KHgOCl (space group Pmma) | r2SCAN+rVV10 | ΔE_hull 85 meV per atom | crystal binding energy relative to isolated atoms 2.74 eV per atom | mass per unit volume 4.58 g/cm^3 | formation energy per atom including spin-orbit coupling -1.286 eV per atom
tetragonal HfMgSc₄ (space group #123) | r2SCAN | intraband plasma frequency 2.18 eV | RMS Fermi velocity 2.62 ×10⁵ m/s | λ × ρ0 29.2 ×10⁻¹⁶ Ω m² | ħω_p,min 0.82 eV | maximum plasma frequency 2.60 eV | ρλ product along the best axis 20.8 ×10⁻¹⁶ Ω m²
monoclinic RhGaO₄ (space group #14) | r2SCAN | electron occupation of the 4s subshell per gallium atom 0.5 | occupied Ga 4s band center relative to the Fermi level -6.07 eV | electron occupation of the 4p subshell per gallium atom 0.7 | occupied Ga 4p band center relative to the Fermi level -4.30 eV | electron occupation of the 4d subshell per rhodium atom 6.7 | occupied Rh 4d band center relative to the Fermi level -3.80 eV
triclinic DyNaP₂S₆ (space group #2) | r2SCAN | distance between the nearest phosphorus and sulfur atoms 2.01 Å | distance between the nearest dysprosium and sulfur atoms 2.77 Å | distance between the nearest sodium and sulfur atoms 2.86 Å
rhombohedral PuNa₂RbI₆ (space group #146) | r2SCAN+rVV10 | μ_Pu 4.93 μ_B
Cu4AlSi (space group Cmcm) | r2SCAN | electron occupation of the 3d subshell per copper atom 9.7 | occupied Cu 3d band center relative to the Fermi level -3.71 eV | electron occupation of the 3p subshell per aluminum atom 2.4 | occupied Al 3p band center relative to the Fermi level -3.58 eV | electron occupation of the 3p subshell per silicon atom 3.3 | occupied Si 3p band center relative to the Fermi level -4.28 eV
Mn2CoIr9 (space group P4/mmm) | r2SCAN | magnitude of CQ(Co) 14.4 MHz | highest NQR transition frequency for Co 3.08 MHz
L21 AlTaCo₂ | r2SCAN | shear modulus 121 GPa | Young's modulus of elasticity 305 GPa | lateral contraction ratio ν 0.26 | mass per unit volume 10.4 g/cm^3 | bulk modulus −V(∂P/∂V) 215 GPa | universal anisotropy index A^U 0.31
Cs2PtI4Br2 (space group I4/mmm) | r2SCAN+rVV10 | E_form -1.05 eV per atom
CaYPt4Si4 (space group P4mm) | r2SCAN | ⟨q_Bader⟩(Ca) 1.43 e | ⟨q_Bader⟩(Y) 1.81 e | ⟨q_Bader⟩(Pt) -1.77 e | ⟨q_Bader⟩(Si) 0.96 e
cubic Zr₂Hf₆N (space group #225) | r2SCAN | ⟨q_Bader⟩(Hf) 0.29 e | ⟨q_Bader⟩(Zr) 0.17 e | ⟨q_Bader⟩(N) -2.08 e
tetragonal CuNi₉V₂ (space group #123) | r2SCAN | g(EF) 0.51 per eV per atom